First-principles data

(0001)-oriented beta-Si₃N₄ with surface concentrations of 6.0 NH₂/nm2 and 6.0 NH/nm2, reaction B-N-H* + SiH2Cl2 → B-N-SiH2Cl* + HCl (next cycle's ligand exchange; following N-H* + BCl3 → N-BCl2* + HCl and then N-BCl2* + NH3 → N-BCl(NH2)* + HCl and then N-BCl(NH2)* + NH3 → N-B(NH2)2* + HCl; the grafted B is bonded to one NH of the surface), 1.50 nm² cell | r2SCAN+rVV10 | ΔZPE‡ relative to the adsorbed pre-reaction complex: 0.00 eV | zero-point correction to ETS − E(separated reactants): 0.04 eV | ΔZPE_ads (pre-reaction state): 0.03 eV | ΔZPE (separated reactants → separated products): -0.11 eV